We ran HSE06 on r2SCAN geometries on an O atom (bonded to 2 In and 1 Zn; 3.38 Å from the defect) at an O vacancy (charge 0; the missing O was bonded to 1 In, 1 Ga and 1 Zn; nearest metals In at 1.8 Å, Zn at 1.9 Å, Ga at 2.3 Å, In at 2.9 Å and In at 3.5 Å) in amorphous form of InGaZnO4 (remark: such values missed their lab check; a learned potential made the glass) and found that its ¹⁷O quadrupole coupling C_Q (eQV_zz/h) is 5.43 MHz.